Crystal & Symmetry & Theory & Remark & Result \\
\hline
MgTe & No. 136 & DFT-r2SCAN & without LO-TO splitting & highest-frequency Γ mode without LO–TO splitting 277 cm-1 \\
Au4Br3ISe4 & No. 1 & DFT-PBEsol & - & G_VRH 9.22 GPa; Young's modulus (Voigt–Reuss–Hill average) 23.74 GPa; ν_H 0.287; polycrystalline P-wave velocity 2.066 km s⁻¹; shear sound speed (polycrystalline) 1.129 km s⁻¹ \\